DFT results

When ZnMg5O6 (space group P2/m, no. 10) (shear strain of +1.5% between the [001] and [100] directions) is calculated with HSE06, the theoretical minimum direct energy gap is 5.379 eV. We ran HSE06@PBE on ordered Ga0.5In1.5O3 (space group Cm, no. 8) and found that its theoretical minimum direct energy gap is 2.464 eV. When SrCaTi2O6 (space group Cmcm) is calculated with PET-MAD-S 1.6 (machine-learned potential), the volume per atom is 11.5 Å^3/atom. When CSi2O6 (space group C222, no. 21) is calculated with PBE, the electron band mass is 0.55 m0. When Cs2HBr (space group P4/mmm, no. 123) is calculated with PBE, the harmonic mean of the directional hole effective masses is 1.304 m0. We ran PBEsol on ZnCaAsF (space group P-6m2, no. 187) (at a pressure of 6 GPa) and found that its theoretical minimum direct energy gap is 1.749 eV. We ran revPBE on Sc2PCl3 (space group P4/mmm, no. 123) (under uniaxial strain of +3% in the [110] direction, other dimensions fixed) and found that its DOS within ~0.2 eV of EF is 0.361 states/eV per atom, its strain energy per atom is 6.578 meV atom⁻¹ and its axial stress under uniaxial loading (tensile positive) is 2.986 GPa. When HfTaTi2Si4 (space group Pmmm, no. 47) is calculated with PET-MAD-S 1.6 (machine-learned potential) (remark: without LO-TO splitting), the highest optical phonon frequency at Γ is 382 cm^-1.